Crystal, Case, Theory, Remark, Result
am-InGaZnO4, "O atom (of a hydroxyl; neighbours Ga at 2.00 Å (which has 5 O), In at 2.28 Å (5 O); H at 0.982 Å; 0.98 Å from the defect) at interstitial H (charge +1; as a hydroxyl; nearest metals Ga at 2.4 Å, In at 2.6 Å, Ga at 2.8 Å, Ga at 2.9 Å and Zn at 3.0 Å), spectral broadening 1 eV, measured ZnO peak used as the energy calibration standard", LAK with a full core hole on r2SCAN geometries, such values missed their lab check; a learned potential made the glass; includes a lasting rearrangement of the glass, onset of the O K-edge absorption (where the cross-section reaches 0.25 Mb) 533.29 eV; centroid of the O K-edge absorption (over 528 to 548 eV) 539.23 eV; peak energy of the O K-edge absorption (1st of 2 peaks) 535.3 eV; peak energy of the O K-edge absorption (2nd of 2 peaks) 537.9 eV
amorphous In-Ga-Zn oxide (In:Ga:Zn = 1:1:2), "O atom (neighbours Ga at 1.83 Å (which has 4 O), Zn at 1.87 Å (4 O), Zn at 1.93 Å (4 O)), defect-free, quenched sample 4, 1 eV broadening, energy scale calibrated to ZnO's measured peak", r2SCAN with half a core hole, such values missed their lab check; a learned potential made the glass, onset of the O K-edge absorption (where the cross-section reaches 0.25 Mb) 532.40 eV; centroid of the O K-edge absorption (over 528 to 548 eV) 538.92 eV; peak energy of the O K-edge absorption (the only peak) 536.9 eV
non-crystalline In–Ga–Zn oxide with [In]:[Ga]:[Zn] = 4:1:1, "O atom (neighbours Ga at 1.88 Å (which has 4 O), In at 2.22 Å (6 O), Zn at 2.28 Å (5 O), In at 2.35 Å (6 O)), sample 3, generated by quenching, no defect introduced, smeared by 1 eV, energy axis anchored to the peak position measured for ZnO", LAK with a full core hole on r2SCAN geometries, such values missed their lab check; a learned potential made the glass, onset of the O K-edge absorption (where the cross-section reaches 0.25 Mb) 531.73 eV; centroid of the O K-edge absorption (over 528 to 548 eV) 537.79 eV; peak energy of the O K-edge absorption (1st of 3 peaks) 533.9 eV; peak energy of the O K-edge absorption (2nd of 3 peaks) 537.0 eV; peak energy of the O K-edge absorption (3rd of 3 peaks) 542.2 eV
amorphous In-Ga-Zn oxide (In:Ga:Zn = 5:1:6), "O atom (neighbours Zn at 1.94 Å (which has 3 O), In at 2.09 Å (6 O), In at 2.16 Å (6 O); 3.1 Å from the defect) at an O vacancy (charge 0; the missing O was bonded to 1 In, 1 Ga and 1 Zn; nearest metals Zn at 1.5 Å, Ga at 1.7 Å, In at 2.7 Å, Zn at 3.2 Å and Zn at 3.4 Å), 1 eV broadening, energy scale calibrated to ZnO's measured peak", LAK with a full core hole on r2SCAN geometries, such values missed their lab check; a learned potential made the glass; it may ionize in a larger cell, onset of the O K-edge absorption (where the cross-section reaches 0.25 Mb) 531.42 eV; centroid of the O K-edge absorption (over 528 to 548 eV) 538.23 eV; peak energy of the O K-edge absorption (1st of 5 peaks) 532.9 eV; peak energy of the O K-edge absorption (2nd of 5 peaks) 534.7 eV; peak energy of the O K-edge absorption (3rd of 5 peaks) 536.4 eV; peak energy of the O K-edge absorption (4th of 5 peaks) 538.2 eV